Relaxed structures from a DFT study of interstitial O near the interface of amorphous SiO2 on amorphous InGaZnO4

They can include metastable forms and reference structures, such as a clean host or a free molecule. Learned potentials proposed many of the starting structures, and made any amorphous part.

A periodic cell (Ga20In20O151Si35Zn20, charge -2), relaxed in r2SCAN:
246
Lattice="11 0 0 0 11 0 0 0 26.3236" pbc="T T T"
Si 9.332 10.069 0.116
O 7.652 9.983 0.221
O 9.806 0.546 0.383
O 6.785 1.91 0.451
O 4.677 3.747 0.588
Zn 0.486 5.812 0.622
O 1.54 7.555 0.551
Zn 8.912 2.148 0.685
Ga 6.319 0.178 0.79
O 2.168 2.571 0.764
In 5.407 5.804 0.939
O 2.475 10.56 0.906
O 9.586 6.022 1.016
O 6.731 7.399 1.098
O 9.991 9.014 1.177
In 8.671 7.521 2.005
Ga 0.808 8.694 2.041
Zn 2.949 3.954 2.054
O 9.07 3.246 2.239
In 1.966 1.045 2.265
O 1.058 4.812 2.251
O 5.946 10.784 2.517
O 4.298 5.43 2.685
Zn 4.433 9.447 2.849
Ga 10.708 3.669 2.926
O 2.495 8.467 2.999
O 0.701 10.392 2.99
O 6.002 2.868 3.189
O 10.762 7.519 3.187
O 0.509 2.097 3.401
O 3.182 2.587 3.468
Zn 7.868 2.535 3.569
O 3.413 10.938 3.563
O 8.048 8.504 3.693
Ga 5.553 4.535 3.808
Zn 3.601 7.009 3.761
Zn 7.361 10.271 3.925
O 7.024 5.636 3.974
In 5.016 1.24 4.059
Zn 0.656 6.021 4.101
O 8.557 0.809 4.154
O 5.096 8.198 4.211
Ga 1.989 9.882 4.341
In 10.62 0.633 4.642
O 10.336 4.543 4.567
Zn 6.78 7.395 4.946
O 2.386 6.144 4.954
In 9.774 8.335 4.952
Ga 2.574 2.279 5.202
O 6.135 10.924 5.321
O 1.734 0.687 5.494
O 4.774 4.635 5.477
In 8.369 4.92 5.501
O 0.237 9.73 5.488
O 7.338 3.097 5.578
O 2.828 9.03 5.772
O 4.261 1.944 5.962
O 8.597 6.906 5.983
Zn 4.952 9.305 5.965
O 0.172 7.064 6.12
O 8.688 9.814 6.187
O 10.053 1.82 6.304
O 1.87 3.605 6.313
Ga 3.158 5.031 6.325
In 7.898 1.059 6.395
Zn 10.867 3.622 6.359
Ga 1.885 7.605 6.512
Ga 5.666 3.568 6.756
O 6.259 8.039 6.875
In 2.126 10.556 7.29
O 9.527 4.761 7.363
Zn 10.286 9.755 7.425
O 2.94 6.433 7.456
Ga 9.986 6.666 7.542
O 6.154 1.983 7.642
O 6.692 4.955 7.648
O 4.306 10.211 7.62
Ga 4.609 1.025 7.724
Ga 7.635 9.071 7.671
O 4.02 3.991 7.93
O 1.568 8.68 8.186
O 7.594 10.89 8.183
O 2.842 1.303 8.324
Zn 10.406 1.67 8.335
O 9.299 8.263 8.333
O 0.347 0.02 8.368
O 8.605 2.262 8.55
Ga 2.454 3.083 8.491
Zn 5.938 6.829 8.483
Ga 7.979 3.999 8.63
O 0.618 3.261 8.778
O 0.331 6.218 8.836
Ga 7.03 1.272 9.373
In 2.291 6.983 9.399
O 4.362 7.629 9.496
O 6.861 8.725 9.487
Ga 10.774 4.681 9.642
In 4.869 9.592 9.709
O 5.155 0.673 9.759
Zn 4.926 4.116 9.834
O 6.676 3.226 9.921
Zn 0.97 9.65 9.945
O 8.943 4.904 9.959
O 3.223 3.059 10.285
O 6.244 6.004 10.45
O 3.431 5.589 10.599
In 8.442 9.405 10.662
O 2.885 10.102 10.712
O 10.33 10.289 10.752
In 3.224 1.109 10.91
O 7.786 0.639 11.021
O 1.402 8.014 11.105
Ga 7.924 5.843 11.222
O 0.552 4.957 11.315
Ga 4.744 6.718 11.305
O 9.807 2.537 11.376
Zn 2.383 4.256 11.534
O 9.014 7.271 11.611
Ga 10.564 0.874 11.701
In 7.759 2.738 11.731
O 1.292 1.531 11.886
O 4.75 8.457 12.052
In 0.171 6.874 12.332
O 5.74 2.523 12.368
Zn 10.62 3.808 12.599
O 7.621 4.678 12.615
O 7.524 9.362 12.59
In 2.703 8.942 12.687
O 3.635 1.095 13.026
Zn 7.902 0.232 13.116
O 4.563 5.686 13.087
O 9.936 0.036 13.297
O 2.188 6.853 13.404
Si 5.142 1.511 13.524
O 2.438 4.141 13.469
Zn 8.522 7.94 13.481
Ga 5.785 9.188 13.473
O 5.965 0.101 13.59
O 10.263 5.474 13.639
O 10.412 8.383 13.652
O 1.376 10.169 13.756
In 1.883 1.933 13.917
O 8.216 2.057 13.892
In 5.962 4.188 13.892
Si 3.106 5.596 13.891
O 10.861 2.636 14.121
Si 10.822 9.893 14.077
O 6.726 7.824 14.434
O 4.098 9.215 14.487
O 5.133 2.48 14.797
Si 9.428 2.487 14.886
Si 9.754 5.395 15.166
O 8.681 6.603 15.432
O 9.052 3.972 15.459
O 6.331 5.335 15.502
O 3.4 5.628 15.491
Si 7.037 6.736 15.615
O 10.337 10.026 15.636
O 2.132 1.979 15.905
Si 4.073 9.688 16.046
O 0.026 5.577 16.142
O 9.657 1.524 16.167
O 5.37 10.627 16.256
O 2.748 10.485 16.504
O 7.889 10.693 16.557
Si 9.48 10.983 16.608
Si 3.599 5.105 17.008
Si 2.489 0.99 17.093
O 4.43 3.744 17.07
O 6.684 7.374 17.062
O 4.26 8.457 17.068
Si 6.504 0.179 17.239
O 6.34 1.784 17.404
O 2.108 4.908 17.648
Si 0.583 5.447 17.634
Si 4.979 2.514 17.928
Si 5.278 7.489 17.858
O 3.801 1.409 17.971
O 4.446 6.114 17.964
O 9.983 10.738 18.124
O 1.298 0.961 18.192
O 0.558 6.948 18.265
O 10.614 4.497 18.528
O 6.395 10.547 18.732
Si 10.956 0.678 19.009
O 10.104 2.023 19.311
O 5.725 8.067 19.318
O 5.342 3.051 19.427
O 2.588 8.082 19.584
Si 1.148 7.343 19.701
Si 10.36 3.53 19.796
Si 5.842 9.594 19.894
O 4.317 9.94 20.342
O 0.32 10.975 20.413
O 3.119 3.954 20.484
O 0.154 8.349 20.489
O 1.356 5.994 20.553
O 0.658 3.493 20.75
Si 4.706 3.802 20.689
O 9.116 4.049 20.718
O 5.26 5.317 20.872
Si 3.322 8.784 20.856
Si 1.784 4.559 21.131
O 6.721 9.764 21.23
Si 0.606 9.68 21.316
O 4.056 7.621 21.724
O 2.169 9.515 21.718
O 4.986 2.972 22.047
Si 5.035 6.381 22.07
Si 8.832 3.932 22.31
O 6.509 6.929 22.377
O 7.556 2.989 22.577
O 1.94 4.773 22.719
O 10.826 9.803 22.702
O 8.917 8.021 22.825
Si 6.769 10.326 22.769
O 6.074 0.785 22.892
Si 6.119 2.385 23.035
O 8.55 5.394 22.999
O 10.166 3.409 23.05
O 8.351 10.594 23.06
Si 7.866 6.866 23.213
O 4.4 5.578 23.353
Si 9.437 9.457 23.408
O 6.167 9.269 23.8
Si 2.932 5.135 23.934
O 5.787 2.835 24.554
Si 10.602 3.462 24.621
O 2.397 6.45 24.73
O 0.789 2.391 24.838
O 2.98 3.789 24.841
O 7.596 6.91 24.813
O 9.681 9.403 24.992
O 3.062 1.019 25.108
O 2.862 9.17 25.105
O 10.94 4.967 25.174
O 9.189 3.185 25.401
Si 2.289 2.435 25.476
In 8.722 5.285 25.675
In 6.231 8.479 25.675
Si 2.757 7.666 25.761
Si 3.307 10.57 25.872
Si 5.983 3.203 26.125
O 4.936 10.372 26.161
O 6.891 4.558 26.294
O 4.302 7.348 26.264

A periodic cell (Ga20In20O151Si35Zn20), relaxed in r2SCAN:
246
Lattice="11 0 0 0 11 0 0 0 26.3236" pbc="T T T"
Si 9.327 10.047 0.123
O 4.745 10.253 0.098
O 7.633 9.936 0.183
O 6.731 1.855 0.388
O 9.774 0.515 0.478
O 1.538 7.428 0.527
Zn 8.846 2.114 0.594
O 4.651 3.711 0.567
Zn 0.444 5.728 0.616
Ga 6.289 0.124 0.737
O 2.151 2.476 0.732
O 2.087 10.404 0.824
In 5.405 5.761 0.93
O 9.537 5.986 0.989
O 6.626 7.446 1.157
O 10.003 8.992 1.184
In 8.621 7.53 1.893
Ga 0.903 8.649 1.926
Zn 2.985 3.84 1.984
In 1.884 0.965 2.204
O 9.051 3.19 2.178
O 1.05 4.675 2.22
O 6.073 10.758 2.503
O 4.283 5.355 2.665
Zn 4.633 9.332 2.666
O 2.711 8.405 2.819
Ga 10.696 3.53 2.882
O 5.994 2.782 3.136
O 10.944 7.406 3.094
O 0.719 10.161 3.184
O 3.521 10.881 3.307
O 0.432 1.926 3.356
Zn 7.852 2.425 3.438
O 3.117 2.482 3.438
Zn 3.67 6.945 3.728
O 8.159 8.526 3.653
Ga 5.544 4.448 3.758
O 7 5.576 3.833
Zn 7.423 10.265 3.872
In 5.033 1.158 4.008
Zn 0.762 5.836 3.956
Ga 2.274 9.791 4.14
O 5.144 8.182 4.222
O 8.565 0.804 4.255
O 10.368 4.416 4.524
In 10.644 0.511 4.712
Zn 6.831 7.35 4.812
In 9.945 8.141 4.787
O 2.428 6.089 4.937
Ga 2.537 2.15 5.173
In 8.41 4.882 5.283
O 6.195 10.86 5.303
O 1.751 0.482 5.411
O 4.745 4.528 5.413
O 7.266 3.134 5.542
O 2.716 8.958 5.683
O 8.572 6.882 5.775
O 4.248 1.833 5.892
Zn 5.059 9.29 5.949
O 10.42 9.779 5.869
O 0.208 6.896 6.03
O 1.831 3.513 6.243
Ga 3.146 4.904 6.29
In 7.929 1.265 6.36
O 10.095 1.724 6.382
Zn 10.843 3.518 6.43
Ga 1.939 7.441 6.423
Ga 5.623 3.498 6.717
O 6.191 7.883 6.884
O 9.395 4.683 7.232
In 2.108 10.423 7.271
O 3.186 6.402 7.398
Ga 10.046 6.454 7.442
O 7.857 10.437 7.533
O 6.123 1.85 7.599
O 6.502 4.92 7.641
O 4.282 10.111 7.583
Ga 4.536 0.942 7.659
Zn 10.437 9.422 7.808
O 3.947 3.892 7.873
Ga 7.514 8.57 7.948
O 1.452 8.488 8.004
Zn 5.269 6.584 8.093
O 2.798 1.251 8.189
O 9.218 7.91 8.222
Zn 10.278 1.403 8.415
O 8.446 2.246 8.435
Ga 2.369 2.986 8.485
Ga 7.915 4.066 8.565
O 8.917 10.592 8.572
O 0.532 10.901 8.559
O 0.512 3.129 8.747
O 0.422 5.971 8.685
Ga 6.812 1.542 9.419
In 2.213 6.977 9.375
O 4.276 7.664 9.477
O 6.848 8.964 9.627
O 5.072 0.701 9.694
Ga 10.754 4.565 9.685
Zn 4.848 4.211 9.826
In 4.816 9.603 9.797
O 6.604 3.351 9.92
O 8.924 4.925 9.878
O 3.158 3.063 10.247
Zn 1.002 9.839 10.193
O 6.212 6.046 10.455
O 3.421 5.602 10.565
In 8.383 9.851 10.73
O 2.903 10.177 10.825
O 7.625 0.828 10.916
O 10.348 10.507 10.927
In 3.244 1.184 11.043
O 1.363 8.068 11.044
Ga 7.899 5.889 11.171
O 0.523 5.01 11.311
Ga 4.747 6.758 11.296
O 9.791 2.634 11.422
Zn 2.344 4.284 11.523
O 9.008 7.278 11.614
In 7.738 2.772 11.811
Ga 10.619 1.046 11.912
O 1.337 1.7 11.995
O 4.776 8.534 12.021
In 0.116 6.96 12.314
O 5.697 2.572 12.362
O 7.629 4.723 12.596
Zn 10.555 3.939 12.662
O 7.572 9.554 12.662
In 2.726 8.963 12.766
O 3.634 1.158 13.131
O 4.551 5.779 13.071
O 2.175 6.922 13.377
Zn 8.505 7.99 13.408
O 9.948 0.148 13.453
O 2.442 4.228 13.457
Ga 5.798 9.265 13.48
Zn 7.937 0.271 13.572
Si 5.147 1.6 13.575
O 10.383 8.461 13.646
O 5.968 0.19 13.674
O 10.255 5.578 13.676
O 1.372 10.192 13.747
In 5.967 4.305 13.895
Si 3.105 5.68 13.893
In 1.929 2.128 14.021
O 8.222 2.16 13.979
O 10.858 2.724 14.141
Si 10.835 9.935 14.14
O 6.744 7.866 14.364
O 4.124 9.256 14.499
O 5.158 2.606 14.813
Si 9.458 2.584 14.97
Si 9.764 5.507 15.217
O 9.09 4.069 15.528
O 6.34 5.429 15.508
O 3.406 5.687 15.483
O 8.683 6.699 15.483
Si 7.041 6.836 15.61
O 10.378 10.049 15.706
O 2.115 2.126 16
O 0.062 5.697 16.149
Si 4.07 9.754 16.064
O 9.704 1.573 16.204
O 5.401 10.636 16.287
O 2.762 10.611 16.443
O 7.912 10.765 16.533
Si 9.512 0.029 16.655
Si 3.609 5.16 17.009
O 6.63 7.532 17.008
Si 2.493 1.074 17.133
O 4.437 3.797 17.066
O 4.178 8.528 17.102
Si 6.527 0.217 17.268
O 6.348 1.823 17.395
O 2.12 4.973 17.647
Si 0.601 5.524 17.646
Si 4.999 2.572 17.928
O 4.466 6.171 17.946
Si 5.246 7.573 17.853
O 3.819 1.466 17.997
O 1.304 0.977 18.224
O 9.975 10.777 18.175
O 0.577 7.008 18.304
O 10.614 4.553 18.498
O 6.432 10.593 18.765
Si 10.956 0.727 19.046
O 10.089 2.074 19.295
O 5.718 8.12 19.314
O 5.389 3.123 19.411
O 2.607 8.113 19.639
Si 1.159 7.389 19.746
Si 10.359 3.584 19.765
Si 5.853 9.632 19.918
O 3.139 4.023 20.416
O 4.333 9.98 20.383
O 0.32 0.044 20.457
O 0.165 8.406 20.517
O 1.346 6.035 20.601
O 0.674 3.514 20.691
Si 4.719 3.863 20.661
O 9.132 4.125 20.703
O 5.274 5.374 20.879
Si 3.332 8.829 20.907
Si 1.794 4.574 21.093
Si 0.612 9.737 21.342
O 6.726 9.758 21.268
O 4.058 7.661 21.784
O 2.173 9.572 21.756
O 4.968 3.01 22.014
Si 5.024 6.404 22.098
Si 8.835 3.951 22.283
O 7.548 3.017 22.525
O 6.492 6.954 22.45
O 1.953 4.682 22.691
O 10.804 9.85 22.716
Si 6.733 10.348 22.796
O 6.063 0.82 22.862
O 8.914 8.025 22.867
Si 6.11 2.418 22.984
O 10.168 3.398 23.007
O 8.55 5.388 23.051
O 8.308 10.585 23.144
Si 7.867 6.868 23.246
O 4.393 5.547 23.355
Si 9.432 9.47 23.429
Si 2.94 5.027 23.905
O 6.05 9.36 23.858
O 5.781 2.87 24.509
Si 10.581 3.393 24.579
O 2.361 6.308 24.728
O 0.751 2.305 24.815
O 2.979 3.66 24.795
O 7.589 6.908 24.855
O 9.722 9.41 25.009
O 3.005 0.885 25.145
O 2.826 9.046 25.1
O 10.915 4.877 25.189
O 9.14 3.117 25.319
Si 2.256 2.333 25.437
In 8.711 5.221 25.623
In 6.173 8.423 25.645
Si 2.743 7.531 25.723
Si 3.147 10.437 25.919
Si 5.953 3.178 26.085
O 4.298 7.24 26.2
O 6.886 4.515 26.318

A periodic cell (Ga20In20O151Si35Zn20), relaxed in r2SCAN:
246
Lattice="11 0 0 0 11 0 0 0 26.3236" pbc="T T T"
Si 9.296 10.07 0.131
O 4.712 10.268 0.13
O 7.6 9.948 0.188
O 6.706 1.876 0.402
O 9.713 0.535 0.53
O 1.532 7.446 0.532
O 4.632 3.729 0.567
Zn 0.461 5.744 0.575
Ga 6.26 0.145 0.719
Zn 8.823 2.157 0.671
O 2.154 2.482 0.746
O 2.039 10.399 0.833
In 5.406 5.771 0.942
O 9.559 5.992 0.993
O 6.649 7.44 1.169
O 9.984 9.007 1.177
In 8.647 7.508 1.946
Ga 0.884 8.699 1.916
Zn 3.006 3.848 1.995
In 1.869 0.978 2.21
O 9.048 3.272 2.222
O 1.087 4.736 2.202
O 6.079 10.823 2.508
O 4.311 5.348 2.686
O 2.636 8.419 2.849
Zn 4.682 9.325 2.753
Ga 10.71 3.632 2.877
O 10.888 7.48 3.111
O 6.027 2.869 3.186
O 0.693 10.21 3.222
O 0.42 1.999 3.296
O 3.531 10.866 3.297
O 3.132 2.473 3.452
Zn 7.89 2.588 3.576
Zn 3.59 6.92 3.682
O 8.147 8.571 3.654
Zn 7.563 10.365 3.736
Ga 5.614 4.548 3.81
In 5.017 1.222 3.918
O 7.075 5.663 3.901
Zn 0.791 5.949 3.918
O 5.083 8.071 4.205
Ga 2.261 9.813 4.155
O 8.53 0.905 4.318
O 10.424 4.553 4.519
In 10.658 0.658 4.696
In 9.947 8.306 4.807
Zn 6.84 7.445 4.891
O 2.407 6.111 4.954
O 6.042 10.457 5.104
Ga 2.634 2.154 5.227
O 1.761 0.52 5.415
In 8.487 5.021 5.4
O 4.828 4.569 5.473
O 7.415 3.24 5.58
O 2.688 8.99 5.724
O 8.615 7.024 5.844
O 4.343 1.728 5.862
O 10.198 10.012 5.876
Zn 4.789 9.017 6.023
O 0.177 7.149 6.106
O 10.248 1.967 6.334
O 1.976 3.54 6.283
Ga 3.215 5.004 6.295
O 6.866 10.635 6.324
Zn 10.985 3.782 6.376
In 8.152 1.405 6.52
Ga 1.87 7.558 6.58
Ga 5.77 3.636 6.809
O 6.232 7.959 6.924
O 9.558 4.891 7.311
In 2.13 10.559 7.318
O 2.937 6.374 7.472
Ga 9.954 6.788 7.505
O 6.257 1.983 7.598
O 4.279 10.139 7.584
Ga 4.717 0.949 7.676
O 6.726 5.019 7.698
Ga 7.418 9.173 7.757
Zn 10.063 10.004 7.847
O 4.122 3.984 7.913
O 2.937 1.331 8.22
O 9.124 8.329 8.18
O 1.618 8.696 8.204
O 8.194 10.889 8.236
Zn 10.559 1.819 8.397
O 0.46 0.136 8.481
O 8.695 2.374 8.496
Ga 2.549 3.096 8.468
Zn 5.885 6.762 8.499
O 0.716 3.422 8.732
Ga 8.027 4.099 8.665
O 0.301 6.372 8.829
Ga 7.133 1.302 9.37
In 2.315 6.995 9.436
O 4.367 7.632 9.504
O 6.811 8.932 9.537
O 5.276 0.66 9.614
Ga 10.822 4.811 9.63
In 4.799 9.607 9.775
O 6.747 3.242 9.911
Zn 4.98 4.102 9.887
O 8.991 4.994 9.964
Zn 1.017 9.675 10.006
O 3.261 3.063 10.27
O 6.274 6.058 10.465
O 3.477 5.577 10.591
O 2.911 10.159 10.723
O 10.336 10.306 10.738
In 8.413 9.495 10.757
In 3.195 1.153 10.948
O 7.815 0.681 11.022
O 1.451 8.05 11.133
O 9.814 2.577 11.344
O 0.591 5.018 11.302
Ga 7.949 5.894 11.254
Ga 4.76 6.726 11.345
Zn 2.408 4.268 11.537
O 9.01 7.343 11.623
Ga 10.554 0.907 11.692
In 7.768 2.758 11.776
O 1.281 1.578 11.879
O 4.751 8.491 12.058
O 5.725 2.548 12.338
In 0.185 6.919 12.355
Zn 10.643 3.842 12.579
O 7.618 4.708 12.615
O 7.54 9.411 12.673
In 2.716 8.948 12.774
O 3.623 1.134 13.03
O 4.563 5.712 13.09
Zn 7.903 0.261 13.243
O 9.936 0.069 13.28
O 2.191 6.872 13.421
Si 5.135 1.551 13.515
O 2.437 4.161 13.462
Zn 8.534 7.958 13.54
Ga 5.778 9.215 13.512
O 5.945 0.135 13.585
O 10.259 5.504 13.618
O 10.432 8.425 13.653
O 1.377 10.231 13.751
In 1.865 1.946 13.941
O 8.213 2.098 13.902
In 5.97 4.225 13.917
Si 3.106 5.61 13.906
O 10.851 2.667 14.106
Si 10.824 9.938 14.081
O 6.692 7.828 14.435
O 4.089 9.236 14.511
O 5.143 2.518 14.784
Si 9.432 2.529 14.901
Si 9.756 5.435 15.156
O 8.675 6.649 15.394
O 9.051 4.015 15.452
O 6.347 5.348 15.529
O 3.412 5.639 15.494
Si 7.027 6.763 15.63
O 10.319 10.067 15.626
O 2.137 2.002 15.914
O 0.026 5.623 16.126
Si 4.061 9.703 16.083
O 9.649 1.553 16.167
O 5.371 10.625 16.272
O 2.736 10.506 16.519
Si 9.471 0.012 16.622
O 7.881 10.716 16.573
Si 3.592 5.114 17.019
Si 2.479 1.014 17.111
O 4.412 3.746 17.059
O 6.677 7.405 17.072
O 4.241 8.461 17.089
Si 6.494 0.185 17.272
O 6.329 1.791 17.412
O 2.094 4.934 17.639
Si 0.568 5.47 17.627
Si 4.971 2.529 17.932
Si 5.27 7.497 17.877
O 3.796 1.421 17.985
O 4.452 6.114 17.97
O 9.987 10.751 18.125
O 1.278 1.008 18.194
O 0.528 6.958 18.279
O 10.594 4.499 18.493
O 6.373 10.553 18.765
Si 10.943 0.704 19.016
O 10.059 2.033 19.304
O 5.712 8.069 19.339
O 5.341 3.087 19.418
O 2.556 8.056 19.621
Si 1.098 7.35 19.724
Si 10.34 3.542 19.77
Si 5.808 9.593 19.922
O 0.325 0.006 20.415
O 3.114 4.048 20.427
O 4.278 9.925 20.361
O 0.108 8.379 20.487
O 1.263 6.006 20.598
O 0.655 3.476 20.701
Si 4.691 3.845 20.666
O 9.115 4.092 20.708
O 5.288 5.339 20.89
Si 3.284 8.771 20.887
Si 1.754 4.562 21.101
Si 0.573 9.702 21.315
O 6.664 9.745 21.28
O 2.127 9.504 21.746
O 4.022 7.611 21.765
O 4.923 2.989 22.02
Si 5.01 6.377 22.096
Si 8.805 3.936 22.286
O 7.508 3.014 22.528
O 6.464 6.953 22.464
O 1.919 4.69 22.699
O 10.762 9.849 22.684
Si 6.691 10.34 22.803
O 6.022 0.812 22.88
O 8.889 8.026 22.884
Si 6.073 2.411 22.99
O 10.126 3.371 23.028
O 8.53 5.383 23.037
O 8.269 10.585 23.128
Si 7.848 6.859 23.247
O 4.374 5.526 23.354
Si 9.401 9.482 23.423
Si 2.918 5.021 23.907
O 6.024 9.358 23.882
O 5.752 2.872 24.515
Si 10.552 3.386 24.596
O 2.361 6.303 24.748
O 0.724 2.301 24.843
O 2.955 3.652 24.794
O 7.577 6.897 24.858
O 9.699 9.465 25.005
O 2.818 9.049 25.11
O 2.975 0.881 25.162
O 10.899 4.882 25.173
Si 2.234 2.333 25.45
O 9.126 3.123 25.365
In 8.704 5.23 25.641
Si 2.741 7.535 25.733
In 6.18 8.415 25.661
Si 3.12 10.436 25.938
Si 5.933 3.192 26.086
O 4.295 7.249 26.219
O 6.871 4.524 26.317

A periodic cell (Ga20In20O151Si35Zn20), relaxed in r2SCAN:
246
Lattice="11 0 0 0 11 0 0 0 26.3236" pbc="T T T"
O 6.881 4.542 -0.002
Si 9.321 10.077 0.103
O 4.725 10.279 0.125
O 7.626 9.963 0.163
O 9.758 0.549 0.45
O 6.723 1.888 0.39
O 1.548 7.461 0.532
Zn 8.836 2.147 0.62
O 4.645 3.749 0.576
Zn 0.463 5.767 0.587
Ga 6.285 0.154 0.721
O 2.164 2.506 0.748
O 2.059 10.42 0.834
In 5.416 5.792 0.942
O 9.56 6.017 1.001
O 6.663 7.46 1.157
O 10.009 9.039 1.175
In 8.657 7.562 1.921
Ga 0.914 8.725 1.909
Zn 3.014 3.874 1.997
In 1.898 1.01 2.217
O 9.055 3.238 2.188
O 1.078 4.737 2.209
O 6.087 10.806 2.487
O 4.311 5.398 2.687
Zn 4.644 9.393 2.659
O 2.692 8.455 2.827
Ga 10.699 3.618 2.87
O 10.934 7.493 3.106
O 6.009 2.848 3.152
O 0.726 10.233 3.204
O 0.446 2.013 3.333
O 3.524 10.931 3.305
O 3.154 2.526 3.467
Zn 7.871 2.514 3.491
Zn 3.664 6.992 3.721
O 8.165 8.56 3.675
Ga 5.58 4.512 3.79
O 7.038 5.645 3.886
Zn 0.801 5.931 3.906
Zn 7.429 10.312 3.865
In 5.049 1.21 4.008
Ga 2.285 9.835 4.148
O 5.129 8.224 4.192
O 8.571 0.851 4.27
O 10.366 4.555 4.493
In 10.676 0.6 4.681
Zn 6.82 7.414 4.817
In 9.956 8.223 4.817
O 2.426 6.153 4.944
Ga 2.607 2.199 5.212
O 6.149 10.865 5.246
O 1.787 0.551 5.436
O 4.793 4.587 5.449
In 8.409 4.987 5.386
O 7.324 3.19 5.528
O 2.706 9.024 5.708
O 8.59 7.001 5.885
Zn 5.045 9.323 5.93
O 10.36 9.906 5.865
O 4.314 1.893 5.958
O 0.233 7.049 6.097
O 1.883 3.571 6.242
O 10.169 1.875 6.305
Zn 10.905 3.682 6.296
Ga 3.171 4.964 6.269
In 8.014 1.332 6.358
Ga 1.959 7.532 6.499
Ga 5.644 3.481 6.74
O 6.14 7.837 6.841
O 9.501 4.788 7.257
In 2.141 10.508 7.301
O 3.165 6.423 7.413
O 7.765 10.359 7.356
Ga 10.078 6.6 7.501
O 6.264 1.84 7.601
O 6.588 4.905 7.646
O 4.306 10.122 7.583
Ga 4.675 0.924 7.749
Zn 10.196 9.741 7.798
O 4.039 3.958 7.903
Ga 7.48 8.515 7.888
Zn 5.266 6.503 8.077
O 1.576 8.608 8.142
O 2.912 1.278 8.316
Zn 10.48 1.685 8.331
O 9.256 8.098 8.277
O 8.627 2.309 8.405
O 0.452 0.028 8.457
Ga 2.524 3.056 8.55
Ga 7.969 4.053 8.599
O 8.384 10.803 8.648
O 0.68 3.249 8.805
O 0.416 6.109 8.756
Ga 7.12 1.321 9.424
In 2.264 6.987 9.422
O 4.351 7.585 9.48
O 6.863 8.778 9.611
O 5.287 0.602 9.672
Ga 10.791 4.645 9.685
In 4.861 9.536 9.781
O 6.767 3.189 9.914
O 8.95 4.977 9.886
Zn 5.035 4.102 10.013
Zn 1.031 9.725 10.044
O 3.317 3.064 10.319
O 6.161 5.843 10.545
O 3.361 5.615 10.623
O 2.932 10.126 10.718
In 8.433 9.533 10.77
O 10.357 10.343 10.787
In 3.225 1.125 10.961
O 7.824 0.704 11.08
O 1.397 8.053 11.106
Ga 7.897 5.856 11.211
O 9.829 2.614 11.345
O 0.545 4.998 11.33
Ga 4.724 6.698 11.333
Zn 2.37 4.252 11.552
O 8.97 7.297 11.61
Ga 10.572 0.945 11.725
In 7.784 2.76 11.815
O 1.307 1.594 11.888
O 4.755 8.473 12.031
O 5.723 2.563 12.336
In 0.151 6.919 12.345
Zn 10.607 3.868 12.64
O 7.661 4.702 12.639
O 7.538 9.415 12.673
In 2.709 8.928 12.76
O 3.63 1.136 13.045
O 4.535 5.703 13.1
O 9.939 0.095 13.306
Zn 7.91 0.258 13.274
O 2.17 6.875 13.414
Si 5.141 1.56 13.518
O 2.408 4.166 13.481
Zn 8.506 7.923 13.511
Ga 5.778 9.214 13.497
O 5.949 0.142 13.582
O 10.392 8.433 13.627
O 10.254 5.528 13.654
O 1.368 10.2 13.733
In 1.881 1.982 13.949
O 8.214 2.103 13.934
In 5.97 4.245 13.913
Si 3.083 5.614 13.916
O 10.849 2.663 14.124
Si 10.815 9.933 14.076
O 6.684 7.816 14.422
O 4.095 9.233 14.493
O 5.15 2.532 14.783
Si 9.435 2.531 14.931
Si 9.751 5.449 15.189
O 8.665 6.655 15.428
O 9.064 4.019 15.484
O 6.337 5.354 15.537
O 3.387 5.651 15.504
Si 7.017 6.77 15.636
O 10.326 10.056 15.629
O 2.14 2.03 15.922
O 0.03 5.641 16.145
Si 4.064 9.71 16.065
O 9.66 1.547 16.188
O 5.38 10.621 16.261
O 2.743 10.529 16.485
Si 9.48 0.001 16.628
O 7.887 10.715 16.573
Si 3.586 5.122 17.025
Si 2.486 1.026 17.104
O 4.414 3.758 17.061
O 6.657 7.428 17.067
O 4.221 8.474 17.082
Si 6.498 0.189 17.264
O 6.332 1.796 17.398
Si 0.572 5.478 17.644
O 2.094 4.933 17.656
Si 4.978 2.536 17.926
Si 5.252 7.515 17.876
O 3.804 1.426 17.979
O 4.442 6.128 17.972
O 9.995 10.741 18.131
O 1.286 1 18.186
O 0.538 6.967 18.293
O 10.591 4.507 18.5
O 6.372 10.567 18.76
Si 10.953 0.702 19.013
O 10.072 2.032 19.3
O 5.699 8.088 19.335
O 5.351 3.091 19.413
O 2.565 8.075 19.627
Si 1.113 7.358 19.735
Si 10.345 3.541 19.771
Si 5.809 9.611 19.921
O 0.343 0.009 20.412
O 3.122 4.035 20.431
O 4.283 9.947 20.373
O 0.12 8.381 20.502
O 1.29 6.011 20.602
O 0.661 3.482 20.7
Si 4.702 3.847 20.662
O 9.116 4.085 20.705
O 5.286 5.348 20.879
Si 3.293 8.787 20.895
Si 1.766 4.561 21.103
Si 0.585 9.71 21.32
O 6.675 9.765 21.274
O 4.032 7.624 21.766
O 2.136 9.514 21.758
O 4.947 2.998 22.018
Si 5.017 6.385 22.088
Si 8.818 3.94 22.287
O 6.474 6.957 22.449
O 7.529 3.01 22.541
O 1.929 4.69 22.702
O 10.765 9.866 22.682
Si 6.696 10.348 22.803
O 6.032 0.822 22.893
O 8.897 8.028 22.858
Si 6.088 2.421 22.997
O 10.152 3.396 23.021
O 8.536 5.389 23.028
O 8.273 10.582 23.142
Si 7.856 6.864 23.233
O 4.384 5.535 23.348
Si 9.408 9.476 23.415
Si 2.93 5.035 23.906
O 6.016 9.359 23.866
O 5.758 2.894 24.517
Si 10.569 3.415 24.59
O 2.372 6.323 24.738
O 0.737 2.329 24.843
O 2.97 3.673 24.802
O 7.589 6.911 24.845
O 9.714 9.426 24.994
O 2.824 9.067 25.107
O 2.987 0.901 25.162
O 10.91 4.908 25.179
O 9.134 3.154 25.343
Si 2.246 2.353 25.452
In 8.712 5.252 25.645
In 6.191 8.431 25.65
Si 2.753 7.551 25.727
Si 3.132 10.453 25.933
Si 5.944 3.209 26.09
O 4.308 7.266 26.21
